r²SCAN gives Ca₃B₂S₆ in C2/c an electron mass in a direction 9° away from the perpendicular to the b–c plane of 1.0 mₑ, an electron effective mass m_e* along the b direction of 1.9 mₑ and an effective electron mass at 9° to the c direction of 6.6 mₑ. r²SCAN gives V₈Mn in I4/mmm a theoretical bandgap of 0.00 eV. r²SCAN predicts that EuPdSbO6 in P-31c has a mean net atomic charge of Eu from Bader analysis of 2.21 e, a mean net atomic charge of Pd from Bader analysis of 1.54 e, a mean net atomic charge of Sb from Bader analysis of 3.04 e and a mean net atomic charge of O from Bader analysis of -1.13 e. r²SCAN+U shifted to the HSE06 gap gives Sr₄V₄O₁₁ in Pm a theoretical absorption onset energy minus bandgap of 0.08 eV, a photon energy hν at the 10 per micron onset of direct absorption of 1.86 eV, a direct-transition absorption coefficient α(589 nm) of 30 per μm and an ideal solar conversion efficiency of a 0.5 micron thick PV cell without phonon-assisted absorption of 28.0 %. r²SCAN gives ScNb₃(PO₄)₆ in R3 an E_above_hull of 0.0 meV atom⁻¹, a cohesion energy of 6.00 eV/atom and a D_calc of 3.03 g cm⁻³. r²SCAN predicts that Ge₂ON₂ in Cc has an effective electron mass at 10° to the c direction of 0.28 mₑ, an electron effective mass m_e* along the b direction of 0.34 mₑ and an electron mass in a direction 10° away from the perpendicular to the b–c plane of 0.39 mₑ. r²SCAN predicts that Na2BiCrSe4 in P2/m has a number of electrons in occupied 6s states per Bi atom of 2.0, a mean energy of the filled bismuth 6s states measured from the valence band edge of -10.05 eV, a number of electrons in occupied 6p states per Bi atom of 2.3, a number of electrons in occupied 3d states per Cr atom of 4.6, a mean energy of the filled chromium 3d states measured from the valence band edge of -2.23 eV and a number of electrons in occupied 4p states per Se atom of 4.8. r²SCAN with spin–orbit coupling gives CaGa2Se4 in I422 a valence-band spin splitting of 6 meV and a conduction-electron spin splitting of 0.00 meV.